When an O dangling bond (backed by two Al) with F in place of the O near the interface of amorphous Al2O3 on monolayer MoS2 (in the amorphous Al$_2$O$_3$, 1.7 Å away from interface 1) is calculated with HSE06+D3(BJ) (remark: one site in one model; shallow levels aren't counted), the charge state stable throughout the bandgap of single-layer MoS$_2$ is 0.00 e.